Calculated properties

formula & symmetry & system & method & work function [eV] \\
\hline
Ti2Mo3Si4 & P21/c & (010) surface, 13.2 Å film & DFT-PBEsol & 4.10 \\
BaSr2RhO5 & Immm & (010) surface, 8.9 Å film & r2SCAN+D3(BJ)-ATM & 3.78 \\